Si: the Si(001) surface with 3 O and 3 H added, structure 80bcea by PBEsol => relative energy (starting structure = 0) -2.99 eV